stepped silicon (001)-(2×1) surface, rebonded SB edge structure, all other surface sites capped by H, reaction Si3H8(g) → Si2H5* + SiH3* (dissociative adsorption) at the two atoms of the upper terrace's last dimer (bare Si and bare Si), A = 4.73 nm² per surface cell; rev-vdW-DF2//r2SCAN+rVV10 (remark: r2SCAN+rVV10 missed its lab check on barriers); energy barrier measured from the adsorbed state: 0.53 eV; ETS relative to separated reactants: 0.01 eV; reverse barrier: 2.48 eV; ΔE‡_overall, largest rise from any state to a subsequent one: 0.53 eV
amorphous InGaZnO4 (cooled at 270 K/ps), nearest metal to an H on metal at an O vacancy holding two H (charge 0); r2SCAN ΔSCF (remark: not checked against measurements; a learned potential made the glass; some sites include a lasting rearrangement of the glass); ΔEB(Ga 2p) relative to the Ga average in the defect-free film (mean of 8 sites where the atom is Ga): 0.10 eV; Ga 2p XPS binding-energy shift from the element's average in the defect-free film (lowest of 8 sites occupied by Ga): -0.10 eV; ΔBE(Ga 2p) relative to the Ga mean in the defect-free film (max of 8 Ga sites): 0.33 eV; intersite spread in the chemical shift of the Ga 2p photoelectron binding energy (1σ, restricted to the 8 sites where that atom is Ga): 0.14 eV; ΔEB(Zn 2p) relative to the Zn average in the defect-free film (mean of 5 sites where the atom is Zn): 0.15 eV; Zn 2p XPS binding-energy shift from the element's average in the defect-free film (lowest of 5 sites occupied by Zn): 0.09 eV
gas-phase reaction GeH3(NH2) → GeH3 + NH2; CCSD(T)//PBE0-D3(BJ) (remark: not checked against measurements); DH_298 (bond dissociation enthalpy): 349.4 kJ/mol
aqueous equilibrium [SiF2(OH)3]⁻ ⇌ [SiO2F2]²⁻ + H2O + H⁺; PBE0-D3(BJ)/SMD//B3LYP-D4 with no outer waters and a literature proton hydration energy (remark: the same calculation in ωB97M-V/SMD missed its lab check; the method's mean absolute error on like measurements is 4.1 log units); acidity constant pK_a at 25 °C: 25.8
a free-standing (101) film of 5 cation layers cut from tetragonal (P42/nmc) HfO2, indexed on a 3.6 × 3.6 × 5.2 Å cell, with 5 H2O taken up on each face per 45 Å² cell; LDA on r2SCAN+rVV10 geometries (remark: not checked against measurements; it may have no barrier to the lower form; only metastable); formation energy relative to monoclinic P21/c bulk and gas-phase H₂O at 0 K: -186.7 meV per cation
gas-phase reaction P(NEt2)3 → PH(NEt2)2 + EtN=CHMe; PBE0-D3(BJ) (remark: not checked against measurements); molar enthalpy of reaction, Δ_rH_m, at 298 K: 94.4 kJ/mol; ΔS_rxn at 298 K and 1 bar: 215 J/(mol K)
scandium trialuminide (Al₃Sc) (Pm3̄m, no. 221), Al interstitial; r2SCAN meta-GGA (remark: this method missed its lab check on diffusion in compounds; no saddle was resolved above the path's highest minimum; the saddle point is unconfirmed); diffusion barrier: 0.08 eV; Ea of diffusion including the defect formation energy, stoichiometric compound at 300 °C: 3.17 eV
isolated Ni⁰–Hf⁰ atom pair, lowest state found, E(AB) − E(A) − E(B); scalar-relativistic LDA (remark: not checked against measurements; lacks spin-orbit coupling, which matters here); interaction energy at a separation of 1 Å: 126.4 eV; interaction energy at a separation of 1.1 Å: 73.54 eV; interaction energy at a separation of 1.2 Å: 41.90 eV; interaction energy at a separation of 1.3 Å: 22.87 eV; interaction energy at a separation of 1.4 Å: 11.38 eV; interaction energy at a separation of 1.5 Å: 4.522 eV
interstitial Mo atom in organosilicate glass (SiCOH) with one methyl per three Si atoms, q = +1 e, averaged over the simulation cells; HSE06 on r2SCAN geometries (remark: not checked against measurements; the glass is a bond-switching model); barrier to diffuse 10 Å from its lowest-energy site: 0.71 eV
C (Fd-3m), under a constant hydrostatic pressure of 8 GPa, in shear on (111) along [11-2], other stresses relaxed, stress and strain counted from the hydrostatic state; RPBE; shear force per unit deformed area at 21% shear strain: 79.1 GPa; shear force per unit deformed area at 24.5% shear strain: 85.4 GPa; shear force per unit deformed area at 28% shear strain: 89.8 GPa; shear force per unit deformed area at 31.5% shear strain: 92.7 GPa; shear force per unit deformed area at 32.5% shear strain: 92.9 GPa; shear force per unit deformed area at 33.2% shear strain: 92.8 GPa
the reaction HI* + O* → OH* + I* on Al/Rh-terminated RhAl(110); harmonic transition-state theory on optB88-vdW//rev-vdW-DF2 (remark: the same calculation in rev-vdW-DF2 missed its lab check on barriers); 200 °C forward rate constant per site at unit coverages, log10(k/s⁻¹): 13.0; 300 °C forward rate constant per site at unit coverages, log10(k/s⁻¹): 12.9; 400 °C forward rate constant per site at unit coverages, log10(k/s⁻¹): 12.9; base-10 logarithm of the per-site reverse rate constant in s⁻¹ at 300 °C and unit coverages: 2.0
clean W(110), reaction HfI4 → HfI3* + I* at a full inhibitor layer of butanal (bound by butanal → C4H7O* + ½ H2; 4.0 per nm²), A = 1.48 nm² per cell; optB88-vdW//r2SCAN+rVV10 (remark: not checked against measurements; from a constrained structure, not a true saddle; the inhibitors move aside, over an unknown barrier); ETS relative to the separated reactants: 1.77 eV; reaction barrier from the adsorbed state: 2.29 eV; shift of the transition-state energy by the inhibitor, inhibited less uninhibited surface, each at its best site: 6.24 eV
interstitially dissolved sulfur at the asymmetric 70° boundary between (10 6̄ 4̄ 1) and (8 6̄ 2̄ 9̄) facing planes in hcp ruthenium, site ranked 3 of 76 by stability with a machine-learned interatomic potential (1 = most stable), 0.99 solute atoms/nm²; PBEsol + Landauer transport (remark: the same calculation in r2SCAN missed its lab check on pure metals' clean boundaries); solute-induced increase in specific grain boundary resistance: 0.019 fΩ m²; AR: 0.782 fΩ m²; mean electron reflection probability for incidence from the (10 6̄ 4̄ 1) grain: 52.2 %; mean electron reflection probability for incidence from the (8 6̄ 2̄ 9̄) grain: 58.0 %; areal Landauer conductance: 0.7051 ×10¹⁵ S/m²
the gas-phase dissociation MoCp(NH2)2⁻ → Mo(NH2)2⁻ + Cp; ωB97M-V//ωB97X-D3(BJ) (remark: not checked against measurements; a ground state's spin is unsure); dissociation energy at 0 K: 3.38 eV
aqueous conversion of [Sc(C3H2O4)(H2O)4]⁺ (octahedral, singlet, ligand bound by 2 carboxyl O) to [Sc(C3H2O4)(H2O)6]⁺ (square antiprismatic, singlet, ligand bound by 2 carboxyl O), balanced by liquid water; ligand, in any protonation state: malonate; PBE0-D3(BJ)/SMD//B3LYP-D4 with no outer waters (remark: not checked against measurements); standard free energy change ΔG° at 25 °C: 35.8 kJ/mol
tetragonal P42/nmc ZrO₂ with Ge substituting 6.25% of the cations, Zr₃₀Ge₂O₆₄ SQS supercell, one configuration, matched to the polar phase's (111) plane at +1% biaxial strain, own lowest-energy orientation; r2SCAN meta-GGA (remark: the same calculation in r2SCAN+rVV10 missed its lab check); mean static k value at fixed strain: 41.5; static ε^S33 in the film frame, fourfold axis at ~55° to the film normal: 34.3; smallest principal component of the clamped static dielectric tensor: 19.0; ε2^S (static, ε1^S ≤ ε2^S ≤ ε3^S, principal values): 43.6; highest principal component of the static clamped-strain permittivity: 61.9
Nb adatom on free-standing 1H-MoSe₂ monolayer with a Mo monovacancy; r2SCAN+rVV10 (remark: this method missed its lab check); adsorption energy at the most stable site, relative to the isolated atom (positive = bound): 13.33 eV; energy of the Nb atom at its global minimum site, bulk Nb as reference: -6.57 eV; energy relative to an adatom on the pristine sheet at its deepest site: -11.14 eV
elementary step SiCl₂F* → SiClF* + Cl* on the Ni-terminated (100) surface of δ-Ni₂Si (axes b < a < c); RPBE//rev-vdW-DF2 (remark: only an estimate, as no saddle converged); activation energy from the adsorbed reactant: 0.38 eV
gas-phase dissociation BMeCl → BMe + Cl; r2SCAN-D4//ωB97X-D3(BJ) (remark: not checked against measurements); bond strength (BDE, 0 K): 4.52 eV
Si–Ge bond-breaking step for Si(OSiH₃)₃-GeH₃ + HF₂⁻ in aqueous solution (cluster model of the SiGe underlying the native oxide), 3 extra explicit H2O, [etchant] = 1 M, associative pathway; LC-ωPBE-D3(BJ)/SMD//B3LYP-D4 (remark: this method missed its lab check; the change with temperature is unreliable; B3LYP-D4 and ωB97M-V disagree, so the saddle may be misplaced; ωB97M-V's barriers for Ge and SiGe are far above those from measured etch rates); log10 k (Eyring, per bond, k in s⁻¹, 80 °C, 1 M etchant): -0.6
aqueous [Co(NH3)6]²⁺, octahedral, quartet; B3LYP-D4/C-PCM with no outer waters; r(N–H) for the most positive H: 1.023 Å; zero-point energy (ZPE): 593.6 kJ/mol; harmonic vibrational wavenumber of the in-phase Co–ligand stretch: 336 cm^-1; coordination number of the Co center: 6
Ba2Mg17 (R-3m), r2SCAN structure; LAK + Boltzmann transport with a constant mean free path (remark: the same calculation in r2SCAN missed its lab check); initial slope dρ_H/dB of the ordinary Hall resistivity for B ∥ a at 295 K (negative if electron-like): 3.80 ×10⁻¹⁰ m³/C; ordinary Hall resistivity per unit field ρH/B at 295 K for weak B along c (negative for electron-like conduction): 3.38 ×10⁻¹⁰ m³/C; direction-averaged initial slope dρ_H/dB of the ordinary Hall resistivity at 295 K (negative if electron-like): 3.66 ×10⁻¹⁰ m³/C
fluorine-covered α-cristobalite SiO₂(101) at 4.9 F atoms/nm², etch step (*O)3SiF + Cl(g) → (*O)2SiClF + *O• (Cl• breaking the Si-O back bond, from the Si side), simulation cell of 1.63 nm²; rev-vdW-DF2//r2SCAN+rVV10 (remark: r2SCAN+rVV10 missed its lab check on barriers; a lower path may exist; semilocal DFT tends to lower or remove radicals' barriers); activation energy Ea with respect to the adsorbed reactant state: 1.19 eV; reverse barrier: 0.03 eV; effective activation energy Ea,eff (greatest rise from any state to any later state): 1.19 eV
bixbyite In2O3 (Ia-3), N on O's site next to N on O's site, charge +1, spin 1/2, about C2 symmetry, nucleus: In with 5 O at 2.11 to 2.24 Å and 1 N at 2.30 Å, 2.3 Å from the atom with the most spin, mean of 2 alike; r2SCAN on HSE06 geometries; indium-115 quadrupole coupling constant eQV_zz/h: -108 MHz; site spin magnetisation (Voronoi-cell integration): 0.001 electrons